Computed values

Measurements on YScO3 (phase not stated) find a band gap of 5.8 eV (film, co-sputtered on Ge). According to HSE06, orthorhombic perovskite yttrium scandate has a calculated widest DOS gap near the Fermi level EF of 6.328 eV and a calculated energy separation between the highest filled and lowest empty states of 6.328 eV.
According to mBJ, a neutral Zn vacancy (site 2 of 2) in CdZn3Se2Te2 (space group Amm2) (32-atom cell) has a calculated widest DOS gap near the Fermi level EF of 1.937 eV and a calculated energy separation between the highest filled and lowest empty states of 0.000 eV.
At the HSE06 level, V_{In}^0 in ordered In0.5Al0.5I2 (space group P21/m) (supercell of 24 atoms) shows a calculated widest DOS gap near the Fermi level EF of 2.649 eV, a calculated energy separation between the highest filled and lowest empty states of 0.750 eV, a net spin magnetic moment per cell of 1 Bohr magnetons and a highest spin moment of any atom of 0.337 Bohr magnetons.
According to r2SCAN, Ga substituting for Zn (site 2 of 3) in Mg3Zn3S4Se2 (space group P3m1) (1 in 12) (remark: doubtful: the moment doesn't fit the electron count, so bands are partly filled on this k-mesh) has a calculated widest DOS gap near the Fermi level EF of 1.548 eV and a calculated energy separation between the highest filled and lowest empty states of 0.000 eV.